Simulation summary

| Compound | Case | Theory | Remark | Equilibrium charge state for E_F = E_VBM of 4H-SiC [e] | Thermodynamically stable charge state with the Fermi level at the 4H-SiC CBM [e] |
|---|---|---|---|---|---|
| Si on C's site near the interface of SiO2 on the polar faces of 4H-SiC (model 3) | 3.8 Å into the 4H-SiC from interface 1, the Si face, (0001), of 4H-SiC against SiO2, at a site bonded to 4 Si | DFT (r2SCAN) | one site in one model; shallow levels aren't counted | 1 | 0.00 |